| Formula | Space group | Functional | Calculated band gap [eV] |
|---|---|---|---|
| InAl2B2As5 | No. 44 | LDA | 0.00 |